Computed values

PBEsol predicts that potassium tetrasilicate wadeite has a formation energy from the elements of -2.71 eV atom⁻¹. Experimentally, K2Si4O9 (triclinic, P-1) has a formation enthalpy of -4315.8 kJ/mol (298 K).